Calculated properties

Calculations on a surface Hf atom (bonded to 6 O, and to N of the adsorbate; 1.5 Å below the adsorbate-free surface's top heavy atom; one of 2 alike) beside intact adsorbed Al(NMe2)3 on hydroxylated monoclinic HfO2(-111), with 2.3 terminal OH and 2.3 bridging OH per nm² (coverage 0.76 per nm²) with r2SCAN on r2SCAN+rVV10 geometries (remark: less sure, as electrons probably drifted into a level that the hole pulls down) yield a Hf Bader charge (core-hole state, incl. hole charge) of 2.75 e.